Computed values

With LDA, we obtain for a thin film exposing the (010) face of TaWSi4 (thickness ≈ 8 Å, indexed as {001} in the underlying tetragonal cell, Ge substituted for the outermost Si) (remark: doubtful) a density of states within about 0.2 eV of the Fermi energy of 0.424 states/eV per atom.
Calculations on Ta substituting for Ti in TiSiO4 [C2] (1 in 6) with PBEsol (remark: doubtful) yield a cell spin magnetic moment of 0.103 Bohr magnetons and a maximum atom-resolved spin moment of 0.014 Bohr magnetons.
Calculations on HfTiSi4 [Amm2] with rev-vdW-DF2 yield a density of states within about 0.4 eV of the Fermi energy of 0.266 states/eV per atom.
With PET-OMAD-S (machine-learned potential), we obtain for N_C (site 5 of 5) in TaSi4C5 [P3m1, #156] (1 in every 20 substituted) a substitution energy E_sub of -1.2 eV.